Q: What does DFT (r2SCAN) give for potassium copper chloride (K3Cu2Cl9) (No. 164)?
A: The electron effective mass mn* (density of states) is 1.7 m_0, the 300 K effective density of conduction-band states NC is 5.4e+19 cm^-3, the energy offset of the next same-spin conduction band is 0.45 eV, the hole effective mass mh* is 2.3 m_0, the valence band DOS mass is 6.0 m_0 and the valence-band effective DOS at 300 K is 3.7e+20 cm^-3.

Q: What does DFT (r2SCAN) give for CsLaGe2O6 (No. 15)?
A: The electron effective mass mn* (density of states) is 0.52 m_0, the 300 K effective density of conduction-band states NC is 9.4e+18 cm^-3, the energy difference between the first and second conduction bands is 1.05 eV, the hole effective mass mh* is 6.9 m_0, the valence band DOS mass is 8.9 m_0 and the valence-band effective DOS at 300 K is 6.6e+20 cm^-3.